- AuGeBi (P3m1, trigonal): HSE06 hybrid DFT calculated band gap 0.00 eV